Compound; Space group; Case; Method; Remark; Highest-frequency Γ mode without LO–TO splitting [cm-1]
tin monocarbide (SnC); Imm2, No. 44; -; PBEsol; without LO-TO splitting; 1101
CoRuTa; P63/mmc, No. 194; -; r2SCAN; without LO-TO splitting; 270
In4N3As; Pmm2; -; PET-OMAD-S (machine-learned potential); without LO-TO splitting; 525
Al2SeS; Pmn21, No. 31; -; r2SCAN; without LO-TO splitting; 478
NbHfCo4Si4; Cmmm, No. 65; +1.6% uniaxial strain along [100]; HSE06; without LO-TO splitting; 542
Ga3Al2N4P; Cm; +2% biaxial strain in the (010) plane, other dimensions held; PBEsol; without LO-TO splitting; 638
AlInSb2; P-4m2, No. 115; -; LDA; without LO-TO splitting; 322
ZnMg4Se5; I-4m2, No. 119; -; SevenNet-l3i5 (machine-learned potential); without LO-TO splitting; 316
Ga4Pt3Ca; P4/mmm, No. 123; -; PET-OMAD-S (machine-learned potential); without LO-TO splitting; 201
Cu2CdPbS2Se2; C2; +3.6% shear strain between [010] and [100]; PET-MAD-S 1.6 (machine-learned potential); without LO-TO splitting; 286
CsTlSnF6; P312; -; PBEsol; without LO-TO splitting; 528
TlRb2KCl6; R-3, No. 148; -; r2SCAN; without LO-TO splitting; 259